First-principles data

HSE06 ΔSCF on r2SCAN geometries predicts that a defect pair of substitutional Ga on the Ti site and substitutional Ga on the Ti site in rutile titanium dioxide in P42/mnm, no. 136 (charge -2, atom: Ga with 6 O at 1.95 to 1.99 Å, part of the defect) (remark: such values missed their lab check, which had only other elements) has a Ga 2p XPS chemical shift vs. Ga on the Ti site (q = -1) of -0.06 eV.
ωB97X-D3(BJ) gives gaseous MoO2H(iPr-amd)⁺ (doublet, rearranged, cation of: (N,N'-diisopropylacetamidinato)hydridodioxomolybdenum) a q_Hirshfeld(Mo) of 0.95 e, a least positive Hirshfeld partial charge among the oxygen atoms of -0.32 e, a highest Hirshfeld charge on any O atom of -0.29 e, a Hirshfeld Nα − Nβ for the Mo atom of 0.87, a lowest Hirshfeld atomic spin density among the O atoms of 0.01 and a highest O Hirshfeld spin population of 0.03.
r2SCAN with HSE06 band edges gives substitutional Pt on the Si site in silicon carbodiimide nitride in Aea2, no. 41 (remark: a charge may not be stable; the carriers may be the host's own) a highest stable charge q of 2 e.
r2SCAN + harmonic transition-state theory predicts that an extra S atom in amorphous Ti35Si22N43 (mean over cells, no tunneling) (remark: not checked against measurements; a site's energy may be too low, if the glass itself settled; a most stable site has a host atom moved to another place, and a lower one may have been missed; mostly host atoms move at a saddle, so the prefactor is poor; the glass itself settled at a site, which makes this unsure; the glass itself settled at a saddle, which makes this unsure; for H in metallic glasses such barriers are mostly above the measured ones; a learned potential made the glass; may be off by several orders of magnitude) has a log10 diffusivity (m²/s, 25 °C) of -66.7, a log10 diffusivity (m²/s, 100 °C) of -54.7 and a log10 diffusivity (m²/s, 400 °C) of -33.5.
G0W0@ωB97X-D3(BJ)//ωB97X-D3(BJ) gives gaseous AcOtBu (name: tert-butyl acetate) an ionisation energy of occupied level 13, counted from the highest, degenerate levels grouped of 16.2 eV, an ionisation energy of occupied level 14, counted from the highest, degenerate levels grouped of 16.2 eV, an ionisation energy of occupied level 15, counted from the highest, degenerate levels grouped of 16.7 eV and an ionisation energy of occupied level 16, counted from the highest, degenerate levels grouped of 17.6 eV.
LAK on r2SCAN geometries predicts that an In atom (neighbours O at 2.05, 2.06 and 2.08 Å; nearest metal In at 3.19 Å; 1.56 Å from the defect) with the most spin in its sphere at an O vacancy with one H 3.4 Å away (charge 0; as H on metal; the missing O was bonded to 3 In and 1 Ga; the metals nearest to the vacant site are In at 1.6 Å, Ga at 2.2 Å, In at 2.3 Å, In at 3.3 Å and Ga at 3.6 Å) in amorphous In-Ga-O with In:Ga = 1:1 (remark: not checked against measurements; a learned potential made the glass; the isotropic part lacks core polarization; this form is never the stable one in HSE06) has an isotropic hyperfine constant A_iso of ¹¹⁵In of 3383 MHz, a principal ¹¹⁵In hyperfine coupling constant of least magnitude of 3277 MHz, a ¹¹⁵In hyperfine coupling tensor principal component (intermediate in magnitude) of 3278 MHz and a ¹¹⁵In A-tensor principal value (largest by absolute value) of 3593 MHz.
ωB97X-D3(BJ) predicts that the isolated-molecule (gas-phase) reaction Hf(N(CH3)2)4 + HCOOH → Hf(N(CH3)2)3(HCOO) + HN(CH3)2 has a Hf-O distance (new bond, first product) of 2.27 Å, a Hf–O Mayer bond order in the first product (new bond) of 0.97, a Hirshfeld atomic charge of hafnium in product 1 of 0.72 e, a distance between the newly bonded H and N atoms in the second product of 1.01 Å and a Mayer bond order between the newly bonded H and N atoms in the second product of 0.98.
RPBE//r2SCAN+rVV10 predicts that the etch step (*Si)(*SiH)SiF2 + F2(g) → (*SiH)SiF3 + *SiF (F2 breaking the Si-Si back bond; once the site has reacted with 1 HF) on Si(110), with one H on each top Si atom (1.25 nm² cell) (remark: not checked against measurements) has a ΔE_rxn from isolated reactants to product of -7.99 eV.
HSE06 on r2SCAN geometries predicts that a Ga atom (with a share of the trapped electrons; neighbours O at 1.87, 1.88 and 1.91 Å; nearest metal In at 2.58 Å; 2.49 Å from the defect) at interstitial H (charge -1; as a hydroxyl; nearest metals Zn at 2.4 Å, Ga at 2.5 Å, Ga at 2.5 Å, Ga at 2.6 Å and Zn at 3.3 Å) in a-In–Ga–Zn–O with cation ratio In:Ga:Zn = 2:1:3 (remark: such values missed their lab check; a learned potential made the glass; metals trap two of the electrons, and in HSE06 such forms are almost never as stable as charge +1; includes a lasting rearrangement of the glass; the sign means little, as η is near 1) has a ⁷¹Ga NMR quadrupolar coupling parameter C_Q of -15.2 MHz and an asymmetry parameter η of the electric field gradient tensor of 0.96.
HSE06-D3(BJ)//r2SCAN+rVV10 predicts that the ligand transfer F* + AlH(CH3)2 → H* + AlF(CH3)2, which hands H to a top Ga atom (originally bonded to 3 F and 2 O) on fluorinated β-Ga2O3(010), with 11.6 F per nm² (1.37 nm² cell) (remark: not checked against measurements; the surface is metastable, as it has a lower form) has an energy of the lowest-energy bound state located relative to the separated reactants of -3.37 eV and a ΔE_rxn from the most strongly bound state found to the separated products of 2.08 eV.
r²SCAN gives an isolated 0.62 nm thick (110) slab of Al2Sc intermetallic in Fd-3m, no. 227 (5-layer slab, Al-terminated on both sides) (remark: magnetic here, unlike the bulk, perhaps spuriously) a separation of atomic planes 1 and 2 from the top after relaxation of 1.181 Å, a separation of atomic planes 2 and 3 from the top after relaxation of 1.434 Å and a separation of atomic planes 3 and 4 from the top after relaxation of 1.434 Å.
rev-vdW-DF2 gives the reaction Mo(CH2CHCHCH2)3* → Mo(CH2CHCHCH2)2(CH2CHCHCH)* + H* on Mo(110) precovered with 11.4 O per nm² (1.75 nm² cell) (remark: the layer has a lower arrangement that the search missed; a lower path may have been missed) a transition-state C–H bond length for the bond being broken of 1.51 Å, a TS imaginary mode frequency with a frozen slab (absolute value) of 1204 cm^-1, a q_Bader(ads) at the TS of -0.38 e and a ZPE correction to the forward barrier of -0.18 eV.
DD-PBE0 on r2SCAN geometries predicts that an additional iridium atom in the amorphous TiSi2O6 matrix (charge +2, Fermi level at the gap centre, ⟨lowest-energy site⟩ averaged over the simulation cells) (remark: not checked against measurements; a learned potential made the glass; the glass settled further in some cells) has a solution energy relative to a free iridium atom of -3.33 eV.
harmonic transition-state theory on optB88-vdW//rev-vdW-DF2 gives I atom transfer from adsorbed AlClI to the Al-terminated Ni2Al3(10-11) surface, leaving AlCl* (remark: the same calculation in rev-vdW-DF2 missed its lab check on barriers) a decadic logarithm of the forward rate coefficient in s⁻¹ at 200 °C of 10.3, a decadic logarithm of the forward rate coefficient in s⁻¹ at 300 °C of 10.6, a decadic logarithm of the forward rate coefficient in s⁻¹ at 400 °C of 10.9 and a base-10 logarithm of the per-site reverse rate constant in s⁻¹ at 300 °C and unit coverages of 6.1.
PBEsol ΔSCF on r2SCAN+rVV10 geometries gives a surface Zr atom (bonded to 6 O, and to N of the adsorbate; 1.4 Å below the adsorbate-free surface's top heavy atom; one of 2 alike) beside intact adsorbed Zr(NEtMe)4 on hydroxylated monoclinic ZrO2(-111), with 4.5 bridging OH per nm² (coverage 0.75 per nm²) (remark: its lab check passed, but had no case like this; a bond of the surface opens; less sure for a transition metal in a compound) a zirconium 3d5/2 core-electron binding energy shift (ΔCEBE) from the same level in the substrate of -0.09 eV.
GGA-PBEsol gives the band of the O-H stretch of hydrogen-bonded OH bonded to Hf and Si (one mode per cell) at the reacting site after the step Ge-O-H* + HfCl4 → Ge-O-HfCl3* + HCl (earlier: GeCl4 binds at O-H and loses Cl as HCl, then H2O replaces the grafted group's Cl with OH, releasing HCl (three times)) on α-cristobalite SiO2(101) surface with 4.9 single silanol groups per nm² (simulation cell of 1.6 nm²) (remark: not checked against measurements; the product may have lower forms; rough, from few k-points) an infrared intensity per cell, sum of the two in-plane polarizations of 1200 km/mol.